Simulation summary

[r2SCAN-D4/SMD//B3LYP-D4 with no outer waters] the aqueous equilibrium [WO3(OH)]⁻ + C6H5NO2 ⇌ [WO2(C6H4NO2)(OH)2]⁻, ligand, in any protonation state: picolinate (remark: not checked against measurements, and ωB97M-V/SMD's mean absolute error on binding constants is 9.3 log units): logarithmic equilibrium constant log K at 25 °C = 4.0
[PBE0-D3(BJ)/SMD//B3LYP-D4 with no outer waters] [TiO(H2O)5]²⁺ + C2H5NO2 = [Ti(C2H4NO2)(OH)(H2O)3]²⁺ + 2 H2O (aqueous), ligand, in any protonation state: acetohydroxamate (remark: not checked against measurements, and ωB97M-V/SMD's mean absolute error on binding constants is 9.3 log units): logarithmic equilibrium constant log K at 25 °C = 5.5
[ωB97M-V/SMD//B3LYP-D4 with 12 explicit outer waters] [WO4]²⁻(aq) + C2H4O3(aq) ⇌ [WO2(C2H2O3)(OH)2]²⁻(aq), ligand, in any protonation state: glycolate (remark: not checked against measurements, and ωB97M-V/SMD's mean absolute error on binding constants is 2.5 log units): logarithmic equilibrium constant log K at 25 °C = 5.3, standard-state reaction Gibbs free energy (25 °C) = -30.1 kJ/mol
[ωB97M-V/SMD//B3LYP-D4 with no outer waters] reaction [Hf(OH)4(H2O)2] + C4H7NO4 ⇌ [Hf(C4H6NO4)(OH)3(H2O)2] + H2O in aqueous solution, ligand, in any protonation state: L-aspartate (remark: not checked against measurements, and ωB97M-V/SMD's mean absolute error on binding constants is 9.3 log units): logarithmic equilibrium constant log K at 25 °C = 8.6, standard-state reaction Gibbs free energy (25 °C) = -49.1 kJ/mol